{"compound": "a-InGaZnO₄ model prepared by cooling at 3 K/ps", "system": "In atom (neighbours O at 2.14, 2.14, 2.17, 2.20 and 2.23 Å; nearest metal Zn at 3.13 Å; 2.63 Å from the defect) at interstitial H (charge +1; as a hydroxyl; nearest metals Ga at 2.3 Å, Ga at 2.4 Å, In at 2.6 Å, Ga at 3.0 Å and Ga at 3.0 Å)", "method": "r²SCAN ΔSCF", "remark": "not checked against measurements; a learned potential made the glass; without the cell's charged background, about 0.2 eV higher per unit of positive charge", "core-level In 3d binding-energy shift (relative to its element's mean in the defect-free film) [eV]": 0.58}